First-principles data

B1-MgO/B1-BeO (110) superlattice, 2:1 cation layers per repeat, no external stress | r2SCAN+rVV10 (remark: not checked against measurements) | energy with respect to 0.667 rock-salt MgO + 0.333 wurtzite BeO: 310.0 meV per formula unit